First-principles data

Task: estimate the HSE06 result for the (110) surface of Ba9Ga4 in I4/m (9.4 Å film).
Answer: electron work function 2.20 eV

Task: estimate the AM05 result for the (101) surface of RhNi2Zn3 in P4/mmm (5.5 Å film).
Answer: electron work function 4.20 eV

Q: What does rev-vdW-DF2 give for Nb₈Ta₃(001) surface in C2/m, no. 12 (18.6 Å film)?
A: The electron work function is 4.15 eV.

Q: What does LDA give for NiBa₂O₄(001) surface in I4/mmm, no. 139 (6.4 Å film)?
A: The electron work function is 3.27 eV.

Q: What does PBEsol give for AuRu₄Sc₅(110) surface in P4/mmm, no. 123 (9.1 Å film)?
A: The electron work function is 4.08 eV.

Task: estimate the HSEsol result for a (100) thin film of Rh₂Ge (about 11 Å thick, with Au for the outermost Rh).
Answer: electron work function 4.55 eV

Q: What does HSE06 give for Ag₂Au₆Mn(001) surface in C2/m, no. 12 (16.4 Å film)?
A: The electron work function is 4.06 eV.

Task: estimate the PBEsol result for AlAg₂Y₃(10-10) surface in P-3m1, no. 164 (4.4 Å film).
Answer: electron work function 3.09 eV

Q: What does OFR2 give for the (100) surface of V7Cr in I4/mmm (10.4 Å film)?
A: The electron work function is 4.80 eV.

Task: estimate the PBEsol result for InAu₅Pd₆(001) surface in Immm, no. 71 (6.2 Å film) (remark: doubtful: the k-mesh, or the interpolation on it, may be too coarse).
Answer: electron work function 5.27 eV

Task: estimate the N12 result for RuLa₃Te(010) surface in C2/m, no. 12 (8.6 Å film).
Answer: electron work function 2.57 eV

Q: What does rMS-RPBEl give for the (100) surface of ScFeSi in P4/nmm (9.7 Å film)?
A: The electron work function is 3.86 eV.

Q: What does TM give for NiCaCN(100) surface in P4/nmm, no. 129 (6.8 Å film)?
A: The electron work function is 3.03 eV.

Q: What does HSE12 give for Zn₄FeSc₅(110) surface in P4/mmm, no. 123 (4.6 Å film)?
A: The electron work function is 3.37 eV.

Task: estimate the HSE03 result for the (110) surface of RhNi4Al5 in P4/mmm (8.2 Å film).
Answer: electron work function 4.80 eV

Q: What does r²SCAN give for a (110) thin film of calcium triphosphide (about 11 Å thick, with Sb for the outermost P)?
A: The electron work function is 4.45 eV.

Task: estimate the BLYP result for Ga₄Rh(001) surface in P-42₁c, no. 114 (9.7 Å film).
Answer: electron work function 3.87 eV

Q: What does PBEsol give for SnCoTi(010) surface in Pnma, no. 62 (8.1 Å film)?
A: The electron work function is 4.14 eV.

Task: estimate the LDA result for Zr₃ScY₂N₆(010) surface in C2/m, no. 12 (4.9 Å film).
Answer: electron work function 3.01 eV

Task: estimate the r2SCAN+rVV10 result for CuBa₂O₃(100) surface in Immm, no. 71 (7.5 Å film).
Answer: electron work function 2.10 eV

Task: estimate the HSE06 result for Sn₅AuP₄(100) surface in I4/mmm, no. 139 (7.8 Å film).
Answer: electron work function 4.68 eV

Q: What does SG4 give for Co₃IrNb₂(10-10) surface in P6₃/mmc, no. 194 (8.2 Å film)?
A: The electron work function is 4.14 eV.

Q: What does LDA give for MoNb₂(001) surface in I4/mmm, no. 139 (19.4 Å film)?
A: The electron work function is 3.43 eV.

Q: What does HSEsol give for Cu₂CaGe(10-10) surface in P6₃/mmc, no. 194 (7.1 Å film)?
A: The electron work function is 3.30 eV.

Task: estimate the HSE06 result for AlZn₂BaGe(100) surface in I4mm, no. 107 (11.1 Å film).
Answer: electron work function 3.32 eV

Q: What does r2SCAN+SOC give for the (101) surface of Sr2Ag in I4/mcm (10.5 Å film)?
A: The electron work function is 2.56 eV.

Q: What does HSEsol give for NiIrMo₂Ge₂(001) surface in P-4m2, no. 115 (12.6 Å film)?
A: The electron work function is 4.22 eV.

Task: estimate the r2SCAN+SOC result for Ga₃Ti₂(110) surface in P4/m, no. 83 (13.2 Å film).
Answer: electron work function 3.76 eV

Task: estimate the BEEF-vdW result for a (001) thin film of InAu₃ (about 10 Å thick) (remark: doubtful).
Answer: electron work function 4.72 eV

Task: estimate the LDA result for AuBaGe(11-20) surface in P-6m2, no. 187 (4.4 Å film).
Answer: electron work function 3.08 eV

Task: estimate the HSEsol result for HgSn₅Se₆(010) surface in C2/m, no. 12 (18.8 Å film) (remark: doubtful: this k-mesh is coarse for a metal).
Answer: electron work function 4.55 eV

Task: estimate the BEEF-vdW result for Co₃RhMn₄(100) surface in I4/mmm, no. 139 (10.1 Å film).
Answer: electron work function 4.70 eV